{"compound": "Ba3Ge4", "space_group": "Immm, no. 71", "method": "PET-MAD-S 1.6 (machine-learned potential)", "formation energy [eV/atom]": -0.67}